Crystal & Space group & Case & Theory & Result \\
\hline
HCoO$_{2}$ & R-3m & (10-10) face, 5.8-Å-thick slab & HSE06 & theoretical band gap 0.00 eV \\
HfTi$_{3}$Ir$_{2}$Al$_{16}$ & I4mm & - & PET-OMat-S (machine-learned potential) & V/N 16.5 Å³/atom \\
NbPtSi & Pnma & (110) surface, 9.8 Å film & r²SCAN & density of electronic states g(E) within roughly 0.2 eV on either side of the Fermi level 0.650 states/eV per atom \\
In$_{3}$Ga$_{2}$As$_{4}$Sb & Cm & - & PBEsol & elastic-constant Debye temperature T$_{D}$ 255.7 K \\